DFT results

- SrSnO2 (space group P21/m), (001) surface: r2SCAN+rVV10 CBM depth below vacuum (semi-local functional) 3.37 eV, ionisation energy I at the semilocal level 5.49 eV
- KSbP2S6 (space group P2_1, no. 4): r2SCAN+rVV10 ρ 2.82 g/cm³, energy above the lowest-energy combination of other phases -28 meV/atom, crystal binding energy relative to isolated atoms 3.51 eV per atom
- YHTe (space group P-6m2, no. 187): r²SCAN magnetic moment per atom 0.00 μB per atom
- Hf5TaGe4(130) slab (space group P4/m, no. 83): r²SCAN specific surface energy 2.16 J m-2
- Ca2CdSb2 (space group Pnma, no. 62): r²SCAN r2SCAN-calculated ε_inf 10.75
- CuIn3Sb2Te2(114) slab (space group P-4m2, no. 115): the study of adsorption in HSE06 (starting from r2SCAN+rVV10's structures) energy of oxygen adsorption with the Heyd–Scuseria–Ernzerhof (HSE06) functional 1.31 eV, energy of sulfur adsorption with the Heyd–Scuseria–Ernzerhof (HSE06) functional 0.15 eV, oxygen adsorption energy minus sulfur adsorption energy with the HSE06 hybrid functional 1.152 eV
- Pd6Te(10-17) slab (space group R-3m, no. 166): r²SCAN specific surface energy 1.18 J m-2
- SrPb7Zr4Ti4O24 (space group Fmm2, no. 42): r2SCANh theoretical Eg (with SOC) 3.30 eV, ρ 7.67 g/cm³, energy above the lowest-energy combination of other phases 39 meV/atom
- Sr3Nb2O7 (space group Cmcm, no. 63): r²SCAN ρ 5.55 g/cm³, energy above the lowest-energy combination of other phases 11 meV/atom, crystal binding energy relative to isolated atoms 6.23 eV per atom, DOS at EF 0.22 per eV per atom
- Ti4AlCO2(10-10) slab (space group P6_3/mmc, no. 194): r²SCAN E_vac − EF 3.34 eV
- Ta2MoS6 (space group Cm, no. 8): r2SCAN+rVV10 bulk modulus B0 55 GPa
- Rb6AlSb3 (space group P2_1/m, no. 11): r2SCAN+rVV10 ΔHf -0.57 eV per atom